Simulation summary

1. single H substituting for one O in amorphous In–Ga oxide of composition In:Ga = 2:1: DD-PBE0 (remark: a learned potential made the glass; not checked against measurements; leaves out levels buried in the valence band; some of its traps are shallow in r2SCAN, and may ionise in a larger cell) standard deviation over sites of the occupied Kohn-Sham defect level, charge -1 0.39 eV
2. reaction Ni(acac)2* → Ni(CH3C(O)CC(CH3)O)(acac)* + H* on Al/Ni-terminated NiAl(110) precovered with 12.2 Al per nm², 1.64 nm² cell, acac: acetylacetonate: harmonic transition-state theory on rev-vdW-DF2 (remark: this method missed its lab check on clean surfaces' barriers; may be too fast, as any rise to the separated fragments isn't counted) log10 of the fraction of gas-phase collisions with the surface that lead to reaction at 300 °C 0.0
3. an antiparallel bilayer of SnSe2 in AbC AcB stacking, sites lettered from the bottom, anions in capitals, in an applied vertical field D/ε0, positive upward, atoms held fixed: HSE06 on r²SCAN+rVV10 geometries (remark: not checked against measurements) electronic contribution to the vertical polarizability per unit area over ε_0 (field derivative of the potential step) 10.53 Å
4. bond scission of adsorbed MoOCl4 that gives MoCl4* and O* on molybdenum (110): rev-vdW-DF2 (remark: this method missed its lab check; the saddle has no imaginary mode on a rigid slab; it probably has a faster way to split; further bonds break past the saddle) activation energy from the adsorbed reactant 0.16 eV, transition-state level on the energy profile, with the gas-phase reactant as zero -5.92 eV
5. diamond cubic Si (Fd-3m), Sc on Si's site, net spin 0 μB at charge +1 and 1 μB at charge 0, in a metastable form at charge 0: HSE06 (remark: it has rearranged away from the named sites; such barriers missed their lab check, and real ones can be far lower) Marcus-theory energy barrier to electron capture, initial charge +1 1.40 eV, classical hole trapping barrier from configuration-coordinate potential energy curves, defect charge 0 before capture 0.32 eV, activation barrier for capture of a hole at charge 0, Marcus model 0.36 eV
6. CoSi2 (#225), fluorite structure, [111] tension at a constant hydrostatic pressure of 8 GPa, other stress components relaxed, stress and strain relative to the hydrostatic state: RPBE Cauchy stress at 10% tensile strain 12.3 GPa, Cauchy stress at 12.5% tensile strain 16.6 GPa, Cauchy stress at 15% tensile strain 21.2 GPa, Cauchy stress at 17.5% tensile strain 25.3 GPa, Cauchy stress at 20% tensile strain 28.7 GPa, Cauchy stress at 22.5% tensile strain 31.4 GPa
7. zero-bias junction of w-AlN(0001) with Ti-terminated TiC(111) on both sides, 8 cation monolayers, single-domain state, abrupt contacts to rs-TiC strained onto the film: r²SCAN+rVV10 (remark: this method missed its lab check; includes any change in the interface's bonding) change in electron Schottky barrier height on polarization reversal (P away from minus toward the electrode) -0.82 eV, ferroelectric modulation of the electron barrier height after scaling to a thick film (polarisation away from minus towards the electrode) -0.79 eV, eff. screening length -0.026 Å
8. amorphous Si40O70 (SiOₓ, x = 1.75), reaction Si-O + HF → Si-F + H-O of one molecule with one Si-O bond, one site chosen for a low-lying TS, d(Si–O) = 1.63 Å, ∠Si–O–Si = 119°, 4 O on the attacked Si, 2 Si on the leaving O: r²SCAN+rVV10 (remark: this method missed its lab check on reaction energies; the glass is a bond-switching model; the attacked bond doesn't fully break) Gibbs free energy of reaction at 25 °C with each gas at 1 bar 0.40 eV, Gibbs free energy of reaction at 400 °C with each gas at 1 bar 0.97 eV, Gibbs free energy of reaction at 900 °C with each gas at 1 bar 1.72 eV